Computed values

Task: estimate the r2SCAN result for a silver atom occupying a platinum lattice site (Ag_Pt) in Ca3PtZn3 intermetallic in P-1 (substituted fraction x = 1/4).
Answer: lattice constant a 4.289 Å, lattice constant b 5.793 Å, lattice constant c 14.54 Å, mean distance from the doped site to its 4 nearest neighbours 2.671 Å and change in volume per atom 0.763 %

Task: estimate the PBEsol result for a film with its surfaces parallel to the (100) planes of Au2InSn intermetallic (thickness ≈ 8 Å, indexed as {11-20} in the underlying hexagonal cell) (remark: doubtful).
Answer: density of states within about 0.2 eV of the Fermi level 0.458 states/eV per atom

Task: estimate the LDA result for neutral antisite selenium on the platinum sublattice (Se_Pt) in TaPtSe2Te2 in P-3m1 (relative to the pure elements, supercell of 24 atoms) (remark: doubtful: it includes the strain energy of another functional's geometry).
Answer: defect formation energy 1.46 eV

Task: estimate the PBEsol result for the (100) surface of Y2Au2Sn in P42/mnm (11.7 Å film).
Answer: surface energy 1.37 J/m2

Task: estimate the HSE06 result for a carbon atom occupying a nitrogen lattice site (C_N) (site 5 of 8) in zinc nitride (ZnN6) in P1 (substituted fraction x = 1/24).
Answer: substitution energy 2.05 eV

Task: estimate the PBEsol result for the (101) surface of FeCu2Al4 in I4/mmm (11.5 Å film).
Answer: surface energy 1.66 J/m2

Task: estimate the r2SCAN+rVV10 result for a niobium atom occupying a molybdenum lattice site (Nb_Mo) (site 2 of 2) in α-NiMoO4 in C2/m (12.5% Nb-doped).
Answer: net spin moment of the cell 15 μB and largest spin moment on one atom 1.653 μB

Q: What does GAM give for a silicon atom occupying a niobium lattice site (Si_Nb) in anti-NiAs-type NbN (substituted fraction x = 1/18) (remark: doubtful: it includes the strain energy of another functional's geometry)?
A: The substitution energy is 3.46 eV.

Task: estimate the PBEsol result for the (110) surface of CoPt2 intermetallic in I4/mmm (film thickness 9.6 Å).
Answer: density of states within about 0.2 eV of the Fermi level 1.143 states/eV per atom, spin polarisation near the Fermi level -49.32 % and largest spin moment on one atom 2.054 μB

Task: estimate the r2SCAN result for the neutral hafnium vacancy (V_Hf) in scandium hafnium nitride (ScHfN) in P3m1 (relative to the pure elements, supercell of 27 atoms).
Answer: defect formation energy 3.26 eV

Q: What does r2SCAN give for the neutral gallium vacancy (V_Ga) in copper gallium aluminum oxide (Cu2GaAlO4) in Pmma (supercell size: 32 atoms)?
A: The net spin moment of the cell is 3 μB and the largest spin moment on one atom is 0.268 μB.

Q: What does HSE06 give for PdPt3Cu2Al2 intermetallic in Fmm2?
A: The bulk modulus is 195 GPa.

Task: estimate the MS1 result for zirconium copper gallium selenide (ZrCuGaSe3) in Cmcm (remark: doubtful).
Answer: hole mass (harmonic mean over directions) 0.304 m_e

Q: What does HSE06 give for a film with its surfaces parallel to the (100) planes of Ta6Ru5Rh intermetallic (thickness ≈ 12 Å, indexed as {110} in the underlying tetragonal cell, Mn substituted for the outermost Ru)?
A: The density of states within about 0.2 eV of the Fermi level is 0.500 states/eV per atom, the spin polarisation near the Fermi level is -18.25 % and the largest spin moment on one atom is 4.144 μB.

Task: estimate the r2SCAN+D3(BJ) result for an isolated sheet of titanium tin sulfide (TiSn2S6) in P-31m (2 ML).
Answer: electron affinity 6.23 eV

Q: What does HSE06 give for the (110) surface of WCu4Al3 intermetallic in P4/mmm (film thickness 9.7 Å) (remark: doubtful)?
A: The density of states within about 0.2 eV of the Fermi level is 0.199 states/eV per atom.

Task: estimate the PBEsol result for a copper atom occupying a nickel lattice site (Cu_Ni) (site 2 of 2) in Pt5Ni3 intermetallic in P4/mmm (8.33% Cu-doped).
Answer: lattice constant a 2.703 Å, lattice constant c 14.70 Å, mean distance from the doped site to its 12 nearest neighbours 2.644 Å and change in volume per atom 0.177 %

Q: What does PBEsol give for LaIrSbO (100) in P4/nmm (film thickness 6.3 Å)?
A: The density of states within about 0.2 eV of the Fermi level is 0.530 states/eV per atom.

Q: What does PET-OMat-S (machine-learned potential) give for strontium nickel sulfide (Sr4NiS6) in R-3c?
A: The bulk modulus is 44 GPa.

Q: What does r2SCAN+SOC give for neutral antisite copper on the zirconium sublattice (Cu_Zr) in ZrCuSn intermetallic in P31m (supercell size: 27 atoms)?
A: The density of states within about 0.4 eV of the Fermi level is 0.409 states/eV per atom.

Q: What does r2SCAN give for the neutral germanium vacancy (V_Ge) in BaZn2GeSi in I4mm (supercell size: 25 atoms)?
A: The mean outward shift of the defect site's first shell of neighbours is 0.122 Å and the largest shift of a host atom is 0.155 Å.

Task: estimate the HSE06 result for CaPd4Sn2 in I4/mcm.
Answer: density of states within about 0.4 eV of the Fermi level 0.319 states/eV per atom

Task: estimate the vdW-DF-cx result for Fe4Pt3Pd2 intermetallic in C2/m.
Answer: net moment 1.52 μB/atom

Q: What does PET-OMat-S (machine-learned potential) give for vanadium germanide (VGe2) in I4/mmm?
A: The volume is 14.9 Å³/atom.